{"compound": "Ti3ZrC4", "space_group": "P-6m2", "method": "HSE12+SOC", "density of states within about 0.2 eV of the Fermi energy [states/eV per atom]": 0.118}
{"compound": "MoCu4Al3", "space_group": "P4/mmm", "method": "r2SCAN+rVV10", "density of states within about 0.2 eV of the Fermi energy [states/eV per atom]": 0.509}
{"compound": "BeZnSe2", "space_group": "P-4m2", "method": "LDA", "εs": 8.9}
{"compound": "MgCdZn4Te6", "space_group": "P3m1", "method": "DD-r2SCANH", "theoretical energy gap [eV]": 2.27}
{"compound": "Y2SiGe", "space_group": "Amm2", "method": "HSE06", "density of states within about 0.4 eV of the Fermi energy [states/eV per atom]": 0.408, "frequency of the highest optical mode at Γ in the computed cell [cm-1]": 303.6, "mixing enthalpy with respect to Cmcm YSi and Cmcm YGe [meV/atom]": 7.287}
{"compound": "MgNb2Ir3", "space_group": "P4/mmm", "method": "PBEsol", "compression modulus [GPa]": 208}
{"compound": "LiNbO3-type ZnTiO3", "space_group": "R3c", "system": "+3% biaxial strain in the (0001) plane", "method": "MACE-MPA-0 (machine-learned potential)", "volume [Å³/atom]": 11.0}
{"compound": "Hf4Zr", "space_group": "I4/m", "system": "fixed Sc4Zr cell", "method": "PBEsol", "density of states within about 0.2 eV of the Fermi energy [states/eV per atom]": 1.520, "direction-averaged Drude plasma frequency [eV]": 4.981, "bare in-plane plasma frequency ωp,ab [eV]": 5.080, "bare c-axis plasma frequency ωp,c [eV]": 4.779, "orientationally averaged ρλ figure of merit [10⁻¹⁶ Ω m²]": 7.911, "ρλ figure of merit for basal-plane transport [10⁻¹⁶ Ω m²]": 7.718}
{"compound": "Fr2LuInI6", "space_group": "Fm-3m", "method": "r2SCAN+D4", "average high-frequency dielectric constant": 3.992, "static refractive index n(0) averaged over directions": 1.998, "optical birefringence (extraordinary minus ordinary)": 0.000}
{"compound": "Co3Al2Si", "space_group": "P4/mmm", "method": "r²SCAN", "remark": "without LO-TO splitting", "maximum zone-center phonon frequency (no LO-TO splitting) [cm-1]": 408}
{"compound": "Na4RaP2", "space_group": "R-3m", "system": "-3% uniaxial deformation along [1-100], cell otherwise fixed", "method": "HSE06", "average nearest-neighbor distance [Å]": 2.921, "shortest center-to-vertex distance in the Ra coordination polyhedron [Å]": 3.490, "longest center-to-vertex distance in the Ra coordination polyhedron [Å]": 3.679}
{"compound": "hydrogen", "space_group": "Pa-3", "system": "at 1 GPa", "method": "RS-DDH", "theoretical energy gap [eV]": 13.86, "measured": "H2 (solid, P63/mmc): optical gap 10.9 eV (electronic excitation threshold at zero pressure)"}